Computed values

- H₂ on clean Pt(111), molecular adsorption, coverage 0.94 nm⁻²: r²SCAN+rVV10 (remark: at best metastable, as a reacted form is lower in r2SCAN+rVV10) nearest nonbonded approach of adsorbate H to surface Pt 2.53 angstrom, largest H-H bond length change upon adsorption 0.009 angstrom